DFT results

Pd3Co5Si8 (Cm, monoclinic), +2% [100] uniaxial strain / PBE / unit cell dimension a 12.17 Å / lattice parameter b 6.469 Å / c-axis length 5.310 Å / density ρ 6.664 g/cm3 / ⟨dNN⟩ 2.310 Å / minimum first-shell distance around Si 2.248 Å
ordered In0.8Ga0.2P0.2Sb0.8 (Cm, monoclinic) / rSCAN (remark: doubtful: the gap is so narrow that the bands may be crossed or inverted) / calculated min. direct gap 0.028 eV
PdNiGeSi (Pm, monoclinic), under biaxial strain of +4.5% in the (001) plane / PBEsol / density of states N(E) averaged over approximately EF ± 0.2 eV 0.264 states/eV per atom / strain energy 34.70 meV/atom / average of the two in-plane principal stresses (tension taken as positive) 8.045 GPa
MoSSe (P-3m1, trigonal) / LDA / average volume per atom 18 Å^3/atom
Hf2NbNiSi4 (Pm, monoclinic) / r²SCAN / density ρ 8.199 g/cm3 / ⟨dNN⟩ 2.448 Å / unit cell dimension a 4.985 Å / lattice parameter b 3.727 Å / c-axis length 6.854 Å / conventional unit-cell parameter β 98.99 deg
bcc tungsten / CHGNet 0.3.0 (machine-learned potential) / speed of sound (longitudinal, polycrystalline) 4.215 km s⁻¹ / polycrystalline transverse sound velocity 1.684 km s⁻¹ / elastic Debye temperature θD 224.7 K [measured: longitudinal speed of sound = 5174 m/s, transverse speed of sound = 2.89 km/s (ultrasonic), Debye temperature = 310 K (3-layer polytype, calorimetric, fitted where Cm = half of 3R)]
TaVRu2 (P4/mmm, tetragonal), under biaxial strain of -0.75% in the (001) plane / r²SCAN / lattice strain Δd/d0 of the (001) planes 0.902 %
ReMoO6 (P4/mmm, tetragonal) / PET-OMat-S (machine-learned potential) / modulus of rigidity (Hill average) 137.5 GPa / Hill-averaged Young's modulus 339.4 GPa / c11 365.3 GPa / c12 220.7 GPa / c13 44.96 GPa / c33 562.0 GPa
Al6P5As (P3m1) / PBEsol / calculated E_gap 1.2 eV
MoWTe4, sheet / PBEsol / ⟨dNN⟩ 2.702 Å / thickness t measured between outermost atomic centres 3.613 Å / unit cell dimension a 3.486 Å / lattice parameter b 6.039 Å / average Mo-site bond length (6 nearest neighbors) 2.702 Å
Nb3Fe2Ga6 (Pmmn, orthorhombic) / PBE / ΔEf -0.3 eV per atom
Cu2ZrP2 (P-3m1, trigonal), +1.2% [0001] uniaxial strain / PET-OMAD-S (machine-learned potential) / average volume per atom 15 Å^3/atom